| Compound | Space group | System | Method | Remark | Result | experimental value |
|---|---|---|---|---|---|---|
| palladium ditelluride (PdTe<sub>2</sub>) | - | two-dimensional (2D) nanosheet, isotropic in-plane strain of +2% | optB88-vdW | doubtful | electron effective mass 1.30 m0 | - |
| In<sub>2</sub>SeS | - | two-dimensional (2D) nanosheet, +4% in-plane uniaxial strain perpendicular to the shortest lattice vector, other dimensions fixed | PBEsol+D3 | doubtful | hole effective mass (harmonic mean over directions) 2.637 m0 | - |
| CuCd2ZnO4 | P3m1 | - | GGA-PBE | - | formation enthalpy -0.87 eV per atom | - |
| beryllium (Be) | No. 194 | under 8 GPa | GGA-PBEsol | - | a 2.211 Å; c 3.498 Å; theoretical density 2.020 g/cm^3; average distance from each atom to its closest neighbor 2.166 Å; smallest first-neighbour distance of beryllium 2.166 Å; first-shell Be bond distance (max.) 2.211 Å | Be (P63/mmc) at ambient pressure: density 1850 kg/m³ (at STP); Be (α, P63/mmc) at ambient pressure: a = 2.287, c = 3.583 Å |
| GeSi<sub>4</sub>C<sub>5</sub> | No. 8 | (100) biaxial strain, ε = +3% | PET-OMat-S (machine-learned potential) | - | V/N 11.6 Å3/atom | - |
| tungsten disulfide (WS<sub>2</sub>) | No. 62 | - | GGA-PBE | doubtful: it includes the strain energy of another functional's geometry | structural energy difference relative to the P42/mnm form 121.8 meV atom⁻¹ | - |
| Ta<sub>2</sub>AsP | No. 44 | (001) biaxial strain, ε = -1% | PET-OMat-S (machine-learned potential) | - | V/N 16.6 Å3/atom | - |
| PbRuO3 | Pm-3m | - | HSEsol | - | net magnetic moment μ 0.40 μB per atom | - |
| NaAg2PS4 | P-421m | - | PBE+D4 | - | calculated bandgap energy 1.33 eV | - |
| TiWN<sub>2</sub> | No. 166 | under 6 GPa | r²SCAN | - | V/N 9.7 Å3/atom | - |
| YInGa<sub>2</sub>O<sub>6</sub> | No. 8 | under uniaxial strain of -1.2% in the [100] direction | GGA-PBE | - | first-shell Ga bond distance (max.) 2.181 Å; mean transverse strain ε<sub>trans</sub> 0.339 % | - |
| potassium aluminum molybdate (KAlMo<sub>2</sub>O<sub>8</sub>) | No. 164 | - | GGA-PBEsol | - | low-frequency dielectric constant 7.0 | - |
| K<sub>5</sub>Cl<sub>4</sub>I | No. 166 | under 2 GPa | HSE | - | calculated direct band gap 4.935 eV | - |
| Li3Al2Bi2 | C2/m | +2% biaxial strain in the (010) plane | GGA-PBEsol | - | first-shell Bi bond distance (max.) 3.014 Å; lattice strain Δd/d<sub>0</sub> of the (010) planes -0.876 % | - |
| Sr2HfTiO6 | P4/mcc | - | rSCAN | doubtful: it includes the strain energy of another functional's geometry | energy relative to the ordered I4/m structure 8.600 meV atom⁻¹ | - |
| zinc sulfide (ZnS) | No. 156 | -3.6% biaxial strain in (0001), no Poisson relaxation | r²SCAN | - | direction-averaged in-plane stress σ<sub>ip</sub> (positive for tension) -7.909 GPa | - |